Computed values

At the DD-r2SCANH with spin-orbit coupling level, calcium tellurite (CaTeO3) in P63mc, hexagonal shows a minimum direct energy gap less the fundamental gap with the dielectric-dependent hybrid DD-r²SCANH of 0.00 eV.
According to DD-r2SCANH with spin-orbit coupling, AlCuSi2As4 in I-4, tetragonal has a minimum direct energy gap less the fundamental gap with the dielectric-dependent hybrid DD-r²SCANH of 0.00 eV.
According to DD-r2SCANH with spin-orbit coupling, AlZn2AgSe4 in I-42m, tetragonal has a minimum direct energy gap less the fundamental gap with the dielectric-dependent hybrid DD-r²SCANH of 0.00 eV.
At the DD-r2SCANH with spin-orbit coupling level, Al2GeTe in I-42d, tetragonal shows a minimum direct energy gap less the fundamental gap with the dielectric-dependent hybrid DD-r²SCANH of 0.00 eV.